First-principles data

[RPBE//rev-vdW-DF2] Ru(CO)₄(ads) on H-precovered Ru(0001) with an H areal density of 9.8 × 10^14 cm⁻², slab cell with a surface area of 1.02 nm² (remark: the same calculation in rev-vdW-DF2 missed its lab check on clean surfaces; it may split as it lands; an adsorbed state may be short-lived): ΔΔE_ads vs. clean surface (positive = weaker binding) = 0.42 eV
[r2SCAN+rVV10//rev-vdW-DF2] CHOH(ads) on F-precovered Mo(110) with an F areal density of 7.1 × 10^14 cm⁻², slab cell with a surface area of 1.12 nm² (remark: the same calculation in rev-vdW-DF2 missed its lab check on clean surfaces; the layer rearranges into a higher form than its reference, and a lower one may exist; an adsorbed state may be short-lived): ΔΔE_ads vs. clean surface (positive = weaker binding) = 0.16 eV